{"formula": "orthorhombic Li2PbGeSe2S2", "sg": "Fmm2, orthorhombic", "xc": "M06-SX", "remark": "doubtful: it includes the strain energy of another functional's geometry", "Li2PbGeSe4–Li2PbGeS4 mixing energy (I-42m endmembers as reference) [meV per atom]": 4.716}